1. Si2Cl6/β-Si3N4(0001) with 6.0 NH2 and 6.0 NH per nm², molecular adsorption, coverage 0.67 nm⁻²: HSE06-D3//r²SCAN+rVV10 (remark: not checked against measurements) adsorption energy (negative if bound) -1.05 eV
2. PMe3 adsorbed on hydroxylated α-Al2O3(0001), with 15.3 bridging OH per nm², molecular adsorption, coverage 0.73 nm⁻²: r²SCAN+rVV10 (remark: not checked against measurements) adsorption energy (negative if bound) -0.63 eV